DFT results

Within r²SCAN, NaCl-type SrTe is found to have a magnetization M of 0.00 μ_B/atom.